Simulation summary

Q: What does a collision-limit estimate on ωB97M(2)//PBE0-D3(BJ) give for the gas-phase reaction [Ca(NH2)2]2 → 2 Ca(NH2)2 (remark: not checked against measurements)?
A: The log10 of an upper bound on the high-pressure rate constant in s⁻¹ at 200 °C is -13.2, the log10 of an upper bound on the high-pressure rate constant in s⁻¹ at 300 °C is -7.5 and the log10 of an upper bound on the high-pressure rate constant in s⁻¹ at 400 °C is -3.4.

Q: What does a collision-limit estimate on CCSD(T)//PBE0-D3(BJ) give for the gas-phase reaction BCl2(NC4H8) → BCl2 + NC4H8 (NC4H8: pyrrolidino) (remark: not checked against measurements)?
A: The log10 of an upper bound on the high-pressure rate constant in s⁻¹ at 200 °C is -38.1, the log10 of an upper bound on the high-pressure rate constant in s⁻¹ at 300 °C is -27.9 and the log10 of an upper bound on the high-pressure rate constant in s⁻¹ at 400 °C is -20.8.

Task: estimate the a collision-limit estimate on CCSD(T)//PBE0-D3(BJ) result for the gas-phase reaction Mo(cod)(CO)4 → Mo(CO)4 + cod (cod: 1,5-cyclooctadiene) (remark: not checked against measurements).
Answer: log10 of an upper bound on the high-pressure rate constant in s⁻¹ at 200 °C -6.0, log10 of an upper bound on the high-pressure rate constant in s⁻¹ at 300 °C -1.4 and log10 of an upper bound on the high-pressure rate constant in s⁻¹ at 400 °C 1.8

Q: What does a collision-limit estimate on ωB97M(2)//PBE0-D3(BJ) give for the gas-phase reaction BMe2(hmds) → BMe2 + hmds (hmds: bis(trimethylsilyl)amido) (remark: not checked against measurements)?
A: The log10 of an upper bound on the high-pressure rate constant in s⁻¹ at 200 °C is -37.9, the log10 of an upper bound on the high-pressure rate constant in s⁻¹ at 300 °C is -27.5 and the log10 of an upper bound on the high-pressure rate constant in s⁻¹ at 400 °C is -20.2.

Q: What does a collision-limit estimate on ωB97M-V//PBE0-D3(BJ) give for the gas-phase reaction TeCl(OEt) → TeCl + OEt (remark: not checked against measurements; spin-orbit coupling is treated only roughly)?
A: The log10 of an upper bound on the high-pressure rate constant in s⁻¹ at 200 °C is -4.9, the log10 of an upper bound on the high-pressure rate constant in s⁻¹ at 300 °C is -0.8 and the log10 of an upper bound on the high-pressure rate constant in s⁻¹ at 400 °C is 2.0.

Q: What does a collision-limit estimate on ωB97M-V//PBE0-D3(BJ) give for the gas-phase reaction [GaH2Me]2 → 2 GaH2Me (remark: not checked against measurements)?
A: The log10 of an upper bound on the high-pressure rate constant in s⁻¹ at 200 °C is 7.2, the log10 of an upper bound on the high-pressure rate constant in s⁻¹ at 300 °C is 9.0 and the log10 of an upper bound on the high-pressure rate constant in s⁻¹ at 400 °C is 10.2.

Q: What does a collision-limit estimate on PBE0-D3(BJ) give for the gas-phase reaction [Cu(OH)]2 → 2 Cu(OH) (remark: not checked against measurements)?
A: The log10 of an upper bound on the high-pressure rate constant in s⁻¹ at 200 °C is -4.6, the log10 of an upper bound on the high-pressure rate constant in s⁻¹ at 300 °C is -0.9 and the log10 of an upper bound on the high-pressure rate constant in s⁻¹ at 400 °C is 1.7.

Q: What does a collision-limit estimate on ωB97M-V//PBE0-D3(BJ) give for the gas-phase reaction Zr(MeCp)(OH)3 → Zr(MeCp)(OH)2 + OH (remark: not checked against measurements)?
A: The log10 of an upper bound on the high-pressure rate constant in s⁻¹ at 200 °C is -36.2, the log10 of an upper bound on the high-pressure rate constant in s⁻¹ at 300 °C is -26.8 and the log10 of an upper bound on the high-pressure rate constant in s⁻¹ at 400 °C is -20.2.

Q: What does a collision-limit estimate on PBE0-D3(BJ) give for the gas-phase reaction MoF5(OtBu) → MoF5 + OtBu (remark: not checked against measurements)?
A: The log10 of an upper bound on the high-pressure rate constant in s⁻¹ at 200 °C is -10.3, the log10 of an upper bound on the high-pressure rate constant in s⁻¹ at 300 °C is -5.1 and the log10 of an upper bound on the high-pressure rate constant in s⁻¹ at 400 °C is -1.4.

Q: What does a collision-limit estimate on ωB97M(2)//PBE0-D3(BJ) give for the gas-phase reaction Hf(NMe2)(OH)3 → Hf(NMe2)(OH)2 + OH (remark: not checked against measurements)?
A: The log10 of an upper bound on the high-pressure rate constant in s⁻¹ at 200 °C is -42.3, the log10 of an upper bound on the high-pressure rate constant in s⁻¹ at 300 °C is -32.1 and the log10 of an upper bound on the high-pressure rate constant in s⁻¹ at 400 °C is -24.8.

Task: estimate the a collision-limit estimate on CCSD(T)//PBE0-D3(BJ) result for the gas-phase reaction RuCpEt(CO)2 → RuCpEt(CO) + CO (remark: not checked against measurements).
Answer: log10 of an upper bound on the high-pressure rate constant in s⁻¹ at 200 °C 2.4, log10 of an upper bound on the high-pressure rate constant in s⁻¹ at 300 °C 5.1 and log10 of an upper bound on the high-pressure rate constant in s⁻¹ at 400 °C 7.0

Q: What does a collision-limit estimate on ωB97M(2)//PBE0-D3(BJ) give for the gas-phase reaction RuCpH(CO)2 → RuH(CO)2 + Cp (remark: not checked against measurements; far from the other functionals)?
A: The log10 of an upper bound on the high-pressure rate constant in s⁻¹ at 200 °C is -34.3, the log10 of an upper bound on the high-pressure rate constant in s⁻¹ at 300 °C is -24.7 and the log10 of an upper bound on the high-pressure rate constant in s⁻¹ at 400 °C is -17.9.

Task: estimate the a collision-limit estimate on ωB97M-V//PBE0-D3(BJ) result for the gas-phase reaction CoCl2(NCMe) → CoCl2 + MeCN (NCMe: acetonitrile) (remark: not checked against measurements).
Answer: log10 of an upper bound on the high-pressure rate constant in s⁻¹ at 200 °C 7.1, log10 of an upper bound on the high-pressure rate constant in s⁻¹ at 300 °C 8.6 and log10 of an upper bound on the high-pressure rate constant in s⁻¹ at 400 °C 9.6

Q: What does a collision-limit estimate on ωB97M-V//PBE0-D3(BJ) give for the gas-phase reaction CuCp(vtms) → CuCp + SiMe3(vinyl) (vtms: vinyltrimethylsilane) (remark: not checked against measurements; unsure, as CCSD(T) disagrees)?
A: The log10 of an upper bound on the high-pressure rate constant in s⁻¹ at 200 °C is -0.3, the log10 of an upper bound on the high-pressure rate constant in s⁻¹ at 300 °C is 3.1 and the log10 of an upper bound on the high-pressure rate constant in s⁻¹ at 400 °C is 5.4.

Task: estimate the a collision-limit estimate on CCSD(T)//PBE0-D3(BJ) result for the gas-phase reaction PdMe2(tmeda) → PdMe2 + tmeda (tmeda: tetramethylethylenediamine) (remark: not checked against measurements).
Answer: log10 of an upper bound on the high-pressure rate constant in s⁻¹ at 200 °C -1.1, log10 of an upper bound on the high-pressure rate constant in s⁻¹ at 300 °C 2.6 and log10 of an upper bound on the high-pressure rate constant in s⁻¹ at 400 °C 5.1

Task: estimate the a collision-limit estimate on r²SCAN-D4//PBE0-D3(BJ) result for the gas-phase reaction InMe2Br → InMe2 + Br (remark: not checked against measurements).
Answer: log10 of an upper bound on the high-pressure rate constant in s⁻¹ at 200 °C -23.7, log10 of an upper bound on the high-pressure rate constant in s⁻¹ at 300 °C -16.6 and log10 of an upper bound on the high-pressure rate constant in s⁻¹ at 400 °C -11.7